crystal & symmetry & system & theory & remark & result \\
\hline
elementary step AlH(N(CH$_3$)$_3$)* → AlH* + N(CH$_3$)$_3$* over the Al/Co-terminated CoAl(110) slab & - & - & rev-vdW-DF2 & further bonds break past the saddle & d(Al–N) at the transition state for the bond being cleaved 3.55 Å; rigid-slab imaginary frequency at the first-order saddle point, given as a positive number 51 cm⁻¹; net charge on the adsorbate at the saddle point (Bader partitioning) 0.56 e; ΔZPE‡ (forward) -0.12 eV \\
the aqueous equilibrium [WO3(OH)]⁻ + C2H4O2 + H2O ⇌ [WO2(C2H3O2)(OH)2(H2O)]⁻ & - & ligand, in any protonation state: acetate & PBE0-D3(BJ)/SMD//B3LYP-D4 with 12 explicit outer waters & not checked against measurements, and ωB97M-V/SMD's mean absolute error on binding constants is 1.8 log units & log10(K$_{eq}$) at T = 25 °C -2.1 \\
hafnium(IV) silicate (HfSiO$_4$) & I4$_1$/amd & $\mathrm{v_{Si}}$, total magnetic moment 4 μB for q = +2 and 3 μB for q = +1, metastable configuration at q = +1 & DFT-HSE06 & the same atoms are lower as another defect & ΔQ (+2/+1) 2.83 amu^½ Å; maximum atomic displacement between charge states +2 and +1 0.15 Å \\
5-layer stack of WS2 in AbA BcB CbC BcB AbA stacking & - & stacking notation starts at the bottom, capitals mark anions & rev-vdW-DF2 with spin-orbit coupling & not checked against measurements & E$_v$(Γ) vs. top-surface vacuum level -5.308 eV; layer 1 character of the valence-band maximum (bottom layer = 1) 5 %; layer 2 character of the valence-band maximum (bottom layer = 1) 26 %; layer 3 character of the valence-band maximum (bottom layer = 1) 38 %; layer 4 character of the valence-band maximum (bottom layer = 1) 26 %; layer 5 character of the valence-band maximum (bottom layer = 1) 5 % \\
amorphous mixed oxide of indium, gallium and zinc in the atomic proportions 10:1:1 & - & O atom (neighbours Zn at 1.91 Å (which has 4 O), In at 2.04 Å (5 O), In at 2.10 Å (5 O); 3.45 Å from the defect) at an O vacancy holding one H (charge -1; as H on metal; the missing O was bonded to 2 In and 1 Ga; nearest metals Ga at 2.0 Å, In at 2.7 Å, In at 3.0 Å, In at 3.1 Å and In at 3.4 Å) & LAK ΔSCF on r²SCAN geometries & not checked against measurements; a learned potential made the glass; it may ionize in a larger cell; metals trap two of the electrons, and in HSE06 such forms are almost never as stable as charge +1; includes a lasting rearrangement of the glass; without the cell's charged background, about 0.2 eV higher per unit of positive charge & O 1s core-level shift (CLS) from the mean O binding energy in the pristine film -0.36 eV \\
AlN(0001), with NH2 on three in four of the top Al atoms and NH3 on the rest & - & reaction N-H* + Hf(MeCp)2Me(OMe) → N-Hf(MeCp)2(OMe)* + CH4 (Hf(MeCp)2Me(OMe) = methoxo(methyl)bis(methylcyclopentadienyl)hafnium), 1.00 nm² cell, gas at 10 Pa & transition-state theory on rev-vdW-DF2//r²SCAN+rVV10 & this method missed its lab check on sticking probabilities; an approximate top, which may be no true saddle; the polar slab has an unscreened field; the saddle may be that of another motion & log10(r$_{net}$ / s⁻¹) per site at 150 °C, competing reactions neglected -19.3; log10(r$_{net}$ / s⁻¹) per site at 250 °C, competing reactions neglected -16.1; log10(r$_{net}$ / s⁻¹) per site at 350 °C, competing reactions neglected -14.0; log10(r$_{net}$ / s⁻¹) per site at 450 °C, competing reactions neglected -12.4 \\
clean Ru(0001) surface & - & HfI4 adsorbed on a full inhibitor layer of butanal (bound by butanal → C4H7O* + ½ H2; 3.8 per nm²), lateral cell area: 1.57 nm² & r²SCAN+rVV10 & not checked against measurements; it binds more strongly between the inhibitors & molecular adsorption energy, E(surface + molecule) − E(surface) − E(molecule) -0.63 eV \\
amorphous Ga-Zn-O with Ga:Zn = 2:1 & - & Ga atom (with a share of the trapped electrons; neighbours O at 1.87, 1.87 and 1.98 Å; nearest metal Ga at 2.60 Å; 1.51 Å from the defect) at an O vacancy (charge 0; the missing O was bonded to 2 Ga and 1 Zn; nearest metals Ga at 1.5 Å, Ga at 1.7 Å, Zn at 2.2 Å, Ga at 3.2 Å and Ga at 3.3 Å) & DFT-r2SCAN & a learned potential made the glass & gain ΔN$_s$ in sphere-integrated s-state occupation, referenced to the same atom in the defect-free system 0.08 \\
gas-phase reaction La(NiPr2)3 → LaH(NiPr2)2 + iPrN=CMe2 & - & - & transition-state theory on r²SCAN-D4//PBE0-D3(BJ) & not checked against measurements; the saddle lies below the separated products & base-10 logarithm of the high-pressure limiting rate constant (in s⁻¹) at 200 °C 1.0; base-10 logarithm of the high-pressure limiting rate constant (in s⁻¹) at 300 °C 4.6; base-10 logarithm of the high-pressure limiting rate constant (in s⁻¹) at 400 °C 6.1 \\
α-cristobalite SiO2(101) with 4.9 single silanols per nm² & - & etch step (*O)3SiF + COF2(g) → (*O)2SiF2 + *OCOF (COF2 breaking the Si-O back bond), 1.63 nm² cell & RPBE//r²SCAN+rVV10 & r2SCAN+rVV10 missed its lab check on barriers & activation energy from the adsorbed state 2.20 eV; E$_{TS}$ (relative to separated reactants) 2.17 eV; reverse barrier 1.24 eV \\
the gas-phase abstraction MoO2Br2 + SiCl3 → MoO2Br + SiBrCl3 & - & - & transition-state theory with Eckart tunneling on PW6B95-D3(BJ)//ωB97X-D3(BJ) & not checked against measurements; overstated, as the saddle lies below the reactants & log10 of the high-pressure-limit rate constant (cm³ molecule⁻¹ s⁻¹) at 100 °C -13.4; log10 of the high-pressure-limit rate constant (cm³ molecule⁻¹ s⁻¹) at 200 °C -13.8; log10 of the high-pressure-limit rate constant (cm³ molecule⁻¹ s⁻¹) at 300 °C -14.0; log10 of the high-pressure-limit rate constant (cm³ molecule⁻¹ s⁻¹) at 400 °C -14.2 \\
indium gallium zinc oxide (InGaZnO$_4$) & P2/m & $\mathrm{Li_{Zn}}$-$\mathrm{W_{In}}$ pair, ordered cation distribution, stable (not metastable) configuration for each charge state & DFT-r2SCAN & not checked against measurements & relaxation volume in charge state +2 with the Fermi level at the valence band maximum 3.7 Å^3; V$_{rel}$ (q = +2, E$_F$ = CBM) 10.1 Å^3; formation energy shift per percent of tensile biaxial (001) strain, q = +2, at E$_F$ = E$_V$ 188 meV/%; dE_f/dε (uniaxial stress ∥ [100], tensile ε > 0, q = +2, E$_F$ = E$_{VBM}$) -8 meV/% \\